Calculations on the (110) facet of zinc bromide ZnBr2 (I-42d) (6.1 Å film) with r²SCAN yield an ionization potential of 7.32 eV.
Calculations on a neutral copper-on-zinc antisite (Cu(Zn)) in Ti3CuZn2 intermetallic (P4/mmm) (24-atom cell) with HSE yield a density of states within about 0.4 eV of the Fermi level of 0.801 states/eV per atom.
With HSE, we obtain for a (100) slab of francium tin iodide Fr2SnI4 (about 12 Å thick (on the ordered crystal's own axes), with Cl for the outermost I) an ionization potential of 4.95 eV.
With GGA-PBEsol, we obtain for the (110) facet of Sc3TiIr4 intermetallic (P4/mmm) (6.6 Å film) a surface energy of 2.08 J/m².
Calculations on the tantalum vanadium oxide Ta2VO6 (C2/m) with CHGNet 0.3.0 (machine-learned potential) yield a shear modulus (Hill average) of 39.49 GPa, a Young's modulus (Hill average) of 103.0 GPa, a Poisson's ratio (Hill average) of 0.304, a longitudinal speed of sound in a polycrystal of 4.405 km/s, a transverse speed of sound in a polycrystal of 2.336 km/s and an elastic Debye temperature of 330.8 K.
With r²SCAN, we obtain for the (010) facet of Ru3Pt2Ag intermetallic (Cm) (4.1 Å film) a work function of 4.62 eV.
With WC, we obtain for a neutral arsenic-on-bismuth antisite (As(Bi)) in Sc4AsSb2Bi (P2/m) (32-atom cell) a density of states within about 0.4 eV of the Fermi level of 0.219 states/eV per atom.
With r2SCAN+D3(BJ), we obtain for a sheet of LaTe2S (Cmcm) (2 layers) a mean distance to the nearest neighbour of 2.944 Å, a height between the outermost atoms of 21.45 Å and a mean spacing of the layers of 12.60 Å.
With r²SCAN, we obtain for Zr2NiGeSi (C2/m) a density of 6.930 g/cm³, a mean distance to the nearest neighbour of 2.499 Å, a lattice constant a of 9.898 Å, a lattice constant b of 3.905 Å, a lattice constant c of 9.610 Å and a β of the conventional cell of 118.1 °.
Calculations on the (010) surface of cotunnite HfO2 (Pnma) (6.6 Å film) with GGA-PBEsol yield a surface energy of 1.00 J/m².
Calculations on neutral interstitial nitrogen (N(i)) in lanthanum rhodium aluminum germanide La3RhAl3Ge2 (P31m) (27-atom cell) with LAK yield a density of states within about 0.4 eV of the Fermi level of 0.393 states/eV per atom.
With PET-MAD-S 1.6+D3(BJ) (machine-learned potential), we obtain for a 2D sheet of Sn4GeSSe9 (Cm) (1 layer) an energy of formation of -0.31 eV per atom.
With HSEsol, we obtain for the (100) facet of barium mercury antimonide Ba2HgSb2 (Cmc21) (7.3 Å film) an electron affinity of 2.96 eV.
Calculations on a copper dopant on an iron site (Cu(Fe)) in iron thallium selenide Fe2TlSe2 (I4/mmm) (1 in 10) with WC (remark: doubtful: it includes the strain energy of another functional's geometry) yield a substitution energy of -0.20 eV.
Calculations on the (100) facet of Ti6RhCu intermetallic (I4/mmm) (8.5 Å film) with HISS yield a density of states within about 0.2 eV of the Fermi level of 0.695 states/eV per atom.
With r²SCAN, we obtain for Hf3RhCu2Al3 intermetallic (P31m) a density of states within about 0.4 eV of the Fermi level of 0.569 states/eV per atom.
Calculations on Ta2Ru3IrAl2 intermetallic (P4mm) with HISS yield a theoretical band gap of 0.00 eV.
Calculations on a silicon dopant on a gallium site (Si(Ga)) in Sc3Ga intermetallic (Pm-3m) (25% Si) with HSE yield a density of states within about 0.4 eV of the Fermi level of 1.087 states/eV per atom.
Calculations on a neutral silver-on-aluminum antisite (Ag(Al)) in ScAgCuAl intermetallic (F-43m) (32-atom cell) with AM05 yield a density of states within about 0.4 eV of the Fermi level of 0.446 states/eV per atom.
With HSE, we obtain for Mn2Fe4CoNiPd4 (Pmm2) (remark: doubtful: it includes the strain energy of another functional's geometry) an energy of formation of -0.26 eV per atom.
Calculations on a sulfur dopant on a carbon site (S(C)) (site 1 of 4) in Si2C (Cm) (1 in 12) with HSE yield a density of states within about 0.4 eV of the Fermi level of 0.025 states/eV per atom.
Calculations on PbSn3Te2Se2 (Cmmm) with PBEsol0 yield a theoretical band gap of 0.89 eV.
Calculations on the (10-10) facet of molybdenum platinum carbide Mo2PtC (P-3m1) (10.0 Å film) with HSE12s yield a density of states within about 0.2 eV of the Fermi level of 0.502 states/eV per atom.
Calculations on Sb substituting for Te in MnZn3Te4 (P-42m) (1 in 16) with HSE (remark: doubtful) yield a net spin moment of the cell of 1 μB.